First-principles data

DFT (PBEsol) predicts that a step kink (step edge ∥ [011]) on the (100) surface of Al [Fm-3m, no. 225] (derived from the unreconstructed high-index (11 -2 1) face with one kink every 8.5 Å and 10.4 Å wide terraces) has a relaxation-induced lowering of the kink energy εk of 25 meV and a number of missing neighbors within 3.41 Å per kink, in excess of those of the straight step of 1.